{"compound": "Si vacancy with added H near the interface of SiO2 on Si0.75Ge0.25(001) strained to Si", "system": "at a depth of 3.5 Å in the Si0.75Ge0.25 from interface 1", "method": "r²SCAN", "remark": "one site in one model; a nearby site is lower; a lower state of another sort isn't counted; the defect moves or rebonds away from this site; not checked against measurements", "H binding energy, interstitial reference 8.3 Å into the Si0.75Ge0.25 (positive = bound), n-type limit with EF at the Si0.75Ge0.25 CBM [eV]": 2.43}